Simulation summary

| formula | symmetry | functional | result |
|---|---|---|---|
| Ti4Cr2Zn3C3 | C2/c | r²SCAN | DOS(EF) 0.40 per eV per atom |
| Mo2TaTe6 | C2/m, monoclinic | r2SCAN+rVV10 | calculated energy gap including spin-orbit interaction 0.00 eV |
| Ga5Ir3Sc2 | Cmc2_1, orthorhombic | r²SCAN | ρλ figure of merit along the worst transport axis 64.0 ×10⁻¹⁶ Ω m² |
| IrS6Te2 | C2/m, monoclinic | r2SCAN+rVV10 | imaginary part of the interband dielectric function at 0.5 eV 13; imaginary part of the interband dielectric function at 0.75 eV 10; imaginary part of the interband dielectric function at 1 eV 6.2; imaginary part of the interband dielectric function at 1.25 eV 2.9; imaginary part of the interband dielectric function at 1.5 eV 3.5; imaginary part of the interband dielectric function at 2 eV 4.2 |
| CrSbSe | P2_13, cubic | HSE | calculated VBM–CBM gap 0.96 eV |
| LaMo2O6 | P2_1, monoclinic | r2SCAN+U | slope of Eg versus pressure -9.5 meV/GPa; calculated band gap volume deformation potential 1.18 eV; calculated aV (lowest direct gap) 0.89 eV; logarithmic volume derivative of the magnetic moment 0.22; bulk modulus −V(∂P/∂V) 124 GPa |
| Co2La3Mg2 | C2/m, monoclinic | r²SCAN | Bader volume averaged over La sites 30.0 Å3; Bader volume averaged over Mg sites 26.0 Å3; Bader volume averaged over Co sites 23.7 Å3 |
| gallium orthotantalate | Pnc2, orthorhombic | r²SCAN | ΔE(VB1–VB2) 0.19 eV |
| Bi2S5Sn2 | P-3m1, trigonal | r2SCAN+rVV10 | bulk modulus B 41 GPa |
| Ag5InSn2 | I4/mmm | r²SCAN | plasma frequency ωp 7.15 eV; rms Fermi velocity ⟨v_F²⟩^(1/2) 11.2 ×10⁵ m/s; bulk resistivity × electron mean free path 11.1 ×10⁻¹⁶ Ω m²; min. plasma freq. 7.07 eV; ωp,max 7.19 eV; resistivity × MFP along the best axis 10.9 ×10⁻¹⁶ Ω m² |
| BaP2Ru2 | I4/mmm, tetragonal | r²SCAN | elastic shear modulus 52.3 GPa; Young's modulus 133 GPa; lateral contraction ratio ν 0.27; density 6.69 g/cm³; bulk modulus −V(∂P/∂V) 90.3 GPa; universal anisotropy index A^U 1.5 |
| Co3W | Pmmn, orthorhombic | r²SCAN | plasma frequency ωp 2.58 eV; rms Fermi velocity ⟨v_F²⟩^(1/2) 2.18 ×10⁵ m/s; bulk resistivity × electron mean free path 17.8 ×10⁻¹⁶ Ω m²; min. plasma freq. 2.27 eV; ωp,max 2.85 eV; resistivity × MFP along the best axis 14.8 ×10⁻¹⁶ Ω m² |
| ordered Ba0.2Sr0.8 | C2/m, monoclinic | r²SCAN | ρλ figure of merit along the worst transport axis 76.3 ×10⁻¹⁶ Ω m² |
| H6OSi2 | P2_12_12_1, orthorhombic | r2SCAN + SOC | energy separation of the spin-split valence bands 1 meV; conduction-band spin splitting 2 meV |
| Pd3RhSb2 | Ibam, orthorhombic | r²SCAN | unscreened plasma energy of the conduction electrons 3.97 eV; minimum unscreened plasma energy over polarizations 2.60 eV; first (lowest) plasmon energy 14.64 eV; plasmonic quality factor −ε1/ε2 at 633 nm 0.27; solar absorptance of an opaque sample 41 %; daylight transmission at 10 nm thickness 27 % |
| Ba2S4Sn | Ama2, orthorhombic | r2SCAN + SOC | split-off energy Δso 0.11 eV; energy separation of the spin-split valence bands 0.00 meV; VB spin-splitting coefficient α 0.12 eV Å; conduction-band spin splitting 0.00 meV |